Simulation summary

Calculations on the (01-18) surface plane of barium phosphide Ba<sub>2</sub>P (space group R-3m, no. 166) with DFT-r2SCAN (remark: perhaps lowered by a distortion) yield a surface formation energy of 0.4 J/m^2.

Calculations on BaSnF6 (barium hexafluorostannate) (space group R-3) with r2SCAN+rVV10 yield a m*<sub>DOS</sub>,e of 0.64 m_e, a hole density-of-states effective mass of 28.71 m_e, a minimum CB to CB+1 separation ΔE<sub>min</sub> around the CBM of 4.30 eV, a m*<sub>e</sub> along the lightest axis of 0.65 m_e, a largest principal value of the conduction-band effective mass tensor of 0.66 m_e and a magnitude of the exchange splitting of the conduction band edge of 0.00 eV.